Calculated properties

At the DFT-HSE06 level, ZnTe (F-43m) (+3.38% shear strain between [110] and [001]) shows a m_e* of 0.11 m_0. As measured, unstrained ZnTe (cubic (Td), F-43m) has an electron mass of 0.12 m_e (single crystal). At the DFT-PBEsol level, cubic Ba2BiTaO6 (Fm-3m, cubic) shows a m_e* of 0.71 m_0.